First-principles data

cubic BN (F-43m, #216) was studied in DFT (PBE) (remark: doubtful: it includes the strain energy of another functional's geometry), where its energy relative to the P63/mmc structure equals 57.83 meV/atom.